Computed values

According to r2SCAN on HSE06 geometries, interstitial B in 4H-SiC (P63mc) (4H polytype, charge 0, spin 1/2, about Cs symmetry, nucleus: C with 4 Si at 1.84 to 1.91 Å, 2.63 Å from the atom with the most spin, mean of 2 alike) (remark: this charge is never the stable one; in a test radical the isotropic part was over 25% off the all-electron value) has a ¹³C Fermi contact term a of 22.2 MHz and a dipolar part of the ¹³C hyperfine interaction, (A∥ − A_iso)/2 of 2.99 MHz.